First-principles data

With rSCAN, we obtain for TaNbSi2 (space group R-3m) (at 12 GPa) a D(E) averaged from about 0.2 eV below to about 0.2 eV above E_F of 0.556 states/eV per atom and a mean Fermi speed of 5.474 10⁵ m/s. With WC, we obtain for C15 MgZn2 (space group No. 227) a D(E) averaged from about 0.2 eV below to about 0.2 eV above E_F of 0.239 states/eV per atom.